First-principles data

1. amorphous gallium zinc oxide with an atomic Ga:Zn ratio of 1:2, Zn atom (bonded to 4 O; 3.09 Å from the defect) at an O vacancy (charge 0; the missing O was bonded to 4 Zn; nearest metals Zn at 1.5 Å, Zn at 1.6 Å, Zn at 1.9 Å, Zn at 2.2 Å and Zn at 3.1 Å): r2SCAN (remark: not checked against measurements; a learned potential made the glass; with the core hole its sign may differ) initial-state Zn 1s core-level binding energy shift relative to the Zn average in the defect-free film 0.20 eV, initial-state Zn 1s core-level shift (CLS) from the same atom's binding energy in the pristine structure 0.12 eV